* InGa2Al2Sb5 in R3m, (11-20) surface, 8.9 Å film: GGA-PBE electron affinity χ 3.91 eV
* cubic perovskite BaTiO3: DFT-LDA lattice parameter a 3.946 Å, mean NN distance 2.137 Å, mean bond length at the Ti site for 6-fold coordination 1.973 Å; vs experiment: a = 3.98 Å (E2_1 (perovskite type), listed as cubic, diffraction)